DFT results

formula	space group	theory	remark	heat of formation [eV atom⁻¹]
rhombohedral NiBa2Ge	R3m, No. 160	DFT-r2SCAN	-	-0.40
trigonal CuNiRu	P3m1, No. 156	RPA@PBEsol	doubtful: it includes the strain energy of another functional's geometry	0.17
monoclinic W5Mo	C2/m, No. 12	DFT-PBEsol	-	0.00
CePdP	P63/mmc	DFT-r2SCAN	-	-1.35
orthorhombic InAu2Y2	Cmmm, No. 65	DFT-HSE06	-	-0.83
tetragonal NiPtLa2B2N2	P-4m2, No. 115	DFT-HSE06	-	-1.10
tetragonal PdZr2Sb3	P-4m2, No. 115	r²SCAN-L	doubtful: it includes the strain energy of another functional's geometry	-0.62
monoclinic SnPdS4	C2/m, No. 12	RPA@r²SCAN	-	-0.46
orthorhombic AlGaHgSc	Pmmm, No. 47	DFT-HSE06	-	-0.42
Na2TlSbSe4	I-42m	DFT (LDA)	-	-0.51
tetragonal PdBa2H4	I4/mmm, No. 139	WC	-	-0.53
rhombohedral NiRaBr6	R-3m, No. 166	SCAN	doubtful: it includes the strain energy of another functional's geometry	-1.21